First-principles data

CdZn2O3 (Imm2), +1.5% biaxial strain in the (100) plane, other dimensions held / DFT-PBE / mean in-plane stress σ∥ (positive = tensile) 3.733 GPa
rhombohedral Ge3Si3N8 (#146) / DFT-PBE / electron effective mass 0.34 m0
InGaAsP (Pmn21) / r²SCAN+D3(BJ) / calculated direct band gap 1.030 eV
cubic Hf2Ni (#225) / MACE-MPA-0 (machine-learned potential) / lowest zone-centre optic mode frequency (negative when imaginary) 81.04 cm-1
trigonal In6N2As3Sb (#156), uniaxial strain ε = -2% along [11-20] / DFT (LDA) / strain energy 1.720 meV atom⁻¹ / σ_uniaxial (tensile > 0) -1.031 GPa
cubic LaB6 (#221) / BLYP / Hill-averaged Poisson ratio 0.197 / polycrystalline longitudinal sound velocity 8.487 km/s / polycrystalline transverse sound velocity 5.215 km/s / Debye temperature ΘD from the average sound velocity 783.0 K [measured: Poisson's ratio = 0.2, Debye temperature = 710 K (diffraction, x-ray)]
orthorhombic Pt2Si (#62), lattice parameters set to Ni2Si values / r²SCAN+rVV10 / calculated bandgap 0.0 eV
rutile (TiO2) / DFT-PBEsol (remark: without LO-TO splitting) / maximum zone-center phonon frequency (no LO-TO splitting) 797 cm-1 [measured: highest zone-centre phonon = 826 cm⁻¹ (rutile, single crystal, B2g mode)]